First-principles data

simulation model 2 of a non-crystalline SiO2 layer over non-crystalline InGaZnO4, Si atom (bonded to 3 O at 1.63 to 1.64 Å and 1 N at 1.70 Å; bonded to the added N; 5.7 Å into the amorphous SiO2 from the interface) at an O vacancy with added NH (charge 0; 6.3 Å into the amorphous SiO2 from the interface) in a stack by HSE06 ΔSCF (remark: atoms' shifts narrowly missed their lab check; one small model of the interface; the frozen core made Si's shifts 12% too large in test molecules) => ΔEB(Si 2p) referenced to the average line position inside the a-SiO2 layer without the defect -0.15 eV
CuAl2 [I4/mcm], interstitial He, most stable site, He next to 2 Al, host Al displaced off the lattice sites by r²SCAN => ħω_min of the three He normal modes (frozen host) 44 meV, intermediate ħω of the three localized He modes in a rigid host lattice 49 meV, highest vibrational mode energy ħω of He (host atoms fixed) 53 meV